DFT results

Task: estimate the r2SCAN+rVV10 result for the etch step (*Si)2(*SiF)Si• + SF4(g) → (*Si)2(*SiF)SiF + SF3(g) (the dangling bond taking F from SF4) on F-Si(100) surface (2×1, 1 F on each dimer atom) (1.18 nm² cell) (remark: this method missed its lab check on barriers; semilocal DFT tends to lower or remove radicals' barriers).
Answer: activation barrier (from the adsorbed state) 0.35 eV, transition-state energy (relative to the separated reactants) -0.12 eV and reverse barrier (from an intermediate) 1.95 eV

Q: What does GGA-PBEsol give for the band of the scissor of CH2 bonded to two C (mixed with the bend of CH bonded to two C and Ru; 2 modes per cell) at the reacting site after the step Ru(chd)(CO)3 → Ru(chd)(CO)2* + CO (chd = 1,3-cyclohexadiene) on α-cristobalite SiO2(101) with a single-silanol density of 4.9 nm⁻² (1.6 nm² cell) (remark: such values missed their lab check in r2SCAN+rVV10; the product may have lower forms)?
A: The harmonic wavenumber (intensity-weighted mean) is 1430 cm-1.

Q: What does ωB97X-D3(BJ) give for the gas-phase protolysis MoO2(acac)2 + HI → MoO2(acac)I + Hacac (Hacac: acetylacetone (enol), acac: acetylacetonate)?
A: The Mo-I distance (new bond in the first product) is 2.65 Å, the Mo-I Mayer bond order (new bond in the first product) is 1.09, the Hirshfeld charge on the Mo in the first product is 0.87 e, the H-O distance (new bond in the second product) is 1.01 Å and the H-O Mayer bond order (new bond in the second product) is 0.86.

Q: What does one-shot HSE06 on r2SCAN+rVV10 orbitals and geometries give for an antipolar Pbca ZrO2 (001) slab in vacuum (6 cation layers) (indexed on a 10.1 × 5.3 × 5.1 Å cell, bare, doped with 2 Y for Zr and 1 O vacancy per 53 Å² cell, dopants in the second cation layer) (remark: not checked against measurements; the k-mesh can miss a band edge)?
A: The ionisation energy (face near the dopants) is 8.55 eV, the ionisation energy (far face) is 7.46 eV, the electron affinity (face near the dopants) is 3.77 eV, the electron affinity (far face) is 2.68 eV and the computed band gap (counting any surface states) is 4.78 eV.

Task: estimate the HSE result for Cu substituting for Y in bixbyite yttrium oxide (charge +2, spin 1, on the Y site with 6 O at a mean 2.28 Å, about C1 symmetry, nucleus: Cu with 4 O at 1.85 to 1.90 Å, part of the defect, 3.05 Å from the atom with the most spin) (remark: transition-metal guests' couplings missed their lab check; a lower, rearranged state exists).
Answer: isotropic ⁶³Cu hyperfine coupling a -5.92 MHz and axial ⁶³Cu hyperfine coupling b (A∥ = a + 2b) 3.51 MHz

Q: What does r2SCAN on HSE06 geometries give for a Mg monovacancy neighboring N substituting for O in magnesium oxide (charge 0, spin 1/2, about Cs symmetry, nucleus: O with 1 N at 1.42 Å and 3 Mg at 1.99 to 2.29 Å, 1.42 Å from the atom with the most spin) (remark: this charge is never the stable one)?
A: The quadrupole coupling eQVzz/h of ¹⁷O is -13.0 MHz and the net spin on the atom (in its Voronoi cell) is 0.197 electrons.

Task: estimate the RPBE//rev-vdW-DF2 result for CH3NHCCH on the (101) face of Al/Cu-terminated θ-CuAl2 (remark: the same calculation in rev-vdW-DF2 missed its lab check on binding energies).
Answer: harmonic free energy of adsorption at 10 Pa (200 °C) -0.42 eV, harmonic free energy of adsorption at 10 Pa (300 °C) -0.13 eV and harmonic free energy of adsorption at 10 Pa (400 °C) 0.16 eV

Task: estimate the r2SCAN (VASP) result for Mn_Ga at the (111) CTB in cubic gallium phosphide [F-43m, no. 216] (a rotation twin, charge -1, relative to its site in the bulk on the polar fault's lower-energy side) (remark: not checked against measurements; uncertain by about 0.005 eV from the potential step across the fault).
Answer: site energy (1.2 Å from the fault's middle towards the anion face, in hexagonal stacking) -0.019 eV, site energy (2.0 Å from the fault's middle towards the cation face, in cubic stacking) 0.002 eV, site energy (4.3 Å from the fault's middle towards the anion face, in cubic stacking) 0.003 eV, site energy (5.1 Å from the fault's middle towards the cation face, in cubic stacking) 0.003 eV and site energy (7.5 Å from the fault's middle towards the anion face, in cubic stacking) 0.003 eV

Q: What does rev-vdW-DF2 give for SiH2Cl adsorbed on Si-terminated CoSi2(111) precovered with 3.4 (EtCp) per nm² (1.49 nm² cell) (remark: the layer has a lower arrangement that the search missed)?
A: The net Bader charge on the adsorbate is -0.18 e, the work function change on adsorption is 0.37 eV and the highest harmonic wavenumber of the adsorbate is 2213 cm-1.

Q: What does PBEsol at r2SCAN's lattice give for the H interstitial neighboring a P monovacancy in indium phosphide (charge +2, C3v symmetry)?
A: The bond length H-In (at the defect, 64-site cell, one k-point) is 1.824 Å.

Task: estimate the r2SCAN ΔSCF result for the O atom (of those within 4 Å) whose 1s level changes most at an O vacancy (charge 0) in In-Ga-Zn oxide (amorphous, 2:3:1 metal atomic ratio) (remark: not checked against measurements; a learned potential made the glass; some sites may ionize in a larger cell; some sites include a lasting rearrangement of the glass).
Answer: core-level O 1s binding-energy shift (relative to its element's mean in the defect-free film, mean over the 3 sites where it's bonded to 3 In and 1 Zn) -0.43 eV, core-level O 1s binding-energy shift (relative to its element's mean in the defect-free film, mean over the 5 sites where it's bonded to 1 In and 2 Ga) -0.19 eV and core-level O 1s binding-energy shift (relative to its element's mean in the defect-free film, mean over the 4 sites where it's bonded to 1 In, 1 Ga and 1 Zn) -0.46 eV

Q: What does PBEsol ΔSCF on r2SCAN+rVV10 geometries give for a C atom (in C5H5Co; bonded to H, 2 C and Co; one of 5 alike) of the adsorbed product of the step Co(C5H5)(CO)* → Co(C5H5)* + CO* (earlier: CoCp(CO)2 dissociates at its bond to CO) on pristine Co(0001) (coverage 1.19 per nm²) (remark: its lab check passed, but had no case like this; the product may have lower forms)?
A: The core-level C 1s binding energy (from the Fermi level, calibrated to one measured line) is 283.97 eV.